{"compound": "Ni2CoPdSi8", "space_group": "R-3m", "system": "P = 6 GPa", "method": "DFT (PBEsol)", "density of states within about 0.4 eV of the Fermi energy [states/eV per atom]": 0.228}
{"compound": "Ta2MnS2Se4", "space_group": "P3m1", "system": "no spin", "method": "vdW-DF", "density of states within about 0.4 eV of the Fermi energy [states/eV per atom]": 0.768}
{"compound": "AlMg3B8", "space_group": "P6/mmm", "method": "DFT (PBEsol)", "density of states within about 0.4 eV of the Fermi energy [states/eV per atom]": 0.189}
{"compound": "Mn3VTe8", "space_group": "R-3m", "method": "r²SCAN+rVV10", "density of states within about 0.4 eV of the Fermi energy [states/eV per atom]": 0.409, "spin polarisation in the vicinity of the Fermi level [%]": 59.06, "maximum atom-resolved spin moment [μB]": 3.518}
{"compound": "IrCo5Ti6", "space_group": "Immm", "system": "+2% [010] uniaxial strain", "method": "DFT (PBEsol)", "density of states within about 0.4 eV of the Fermi energy [states/eV per atom]": 1.085, "spin polarisation in the vicinity of the Fermi level [%]": 15.50, "maximum atom-resolved spin moment [μB]": 0.963, "total energy per atom referenced to zero strain [meV per atom]": 2.420, "uniaxial stress (tension positive) [GPa]": 2.487}
{"compound": "ordered La2Ni2GeAs0.5P0.5", "space_group": "Imm2", "system": "+2.4% [010] uniaxial strain", "method": "DFT-LDA", "density of states within about 0.4 eV of the Fermi energy [states/eV per atom]": 0.752}
{"compound": "RhTa", "space_group": "Pmma", "method": "DFT (PBEsol)", "density of states within about 0.4 eV of the Fermi energy [states/eV per atom]": 0.807, "arithmetic mean of the Voigt and Reuss shear moduli [GPa]": 84.11, "isotropic Young's modulus in the Voigt–Reuss–Hill (VRH) scheme [GPa]": 227.8, "max. Γ phonon freq. (computed cell) [cm⁻¹]": 211.7, "Poisson's ratio ν_H in the Hill approximation": 0.354, "longitudinal acoustic velocity (polycrystalline average) [km s⁻¹]": 4.932}
{"compound": "TaZr3C2", "space_group": "P-3m1", "method": "r²SCAN+rVV10", "density of states within about 0.4 eV of the Fermi energy [states/eV per atom]": 0.693}
{"compound": "Ni3PdTi2HfP4", "space_group": "Pm", "system": "under biaxial strain of -2% in the (001) plane", "method": "optB88-vdW", "density of states within about 0.4 eV of the Fermi energy [states/eV per atom]": 0.366}
{"compound": "Ga3Al5N7Sb", "space_group": "P3m1", "method": "HSE06 hybrid DFT", "density of states within about 0.4 eV of the Fermi energy [states/eV per atom]": 0.058}
{"compound": "4H(b)-tantalum diselenide", "method": "r²SCAN+D3(BJ)", "density of states within about 0.4 eV of the Fermi energy [states/eV per atom]": 0.531}
{"compound": "Al6Cu2MoNb3", "space_group": "P3m1", "method": "r²SCAN-L", "density of states within about 0.4 eV of the Fermi energy [states/eV per atom]": 0.337}